Calculated properties

amorphous indium zinc oxide with an atomic In:Zn ratio of 1:3, O atom (bonded to 1 In and 2 Zn; 3.47 Å from the defect) at an O vacancy holding one H (charge -1; as H on metal; the missing O was bonded to 1 In and 3 Zn; nearest metals Zn at 1.5 Å, Zn at 1.9 Å, In at 2.2 Å, Zn at 2.7 Å and Zn at 2.9 Å) / HSE06 on r²SCAN geometries (remark: such values missed their lab check; a learned potential made the glass; it may ionize in a larger cell; metals trap two of the electrons, and in HSE06 such forms are almost never as stable as charge +1) / C_Q (e²qQ/h) of ¹⁷O 4.57 MHz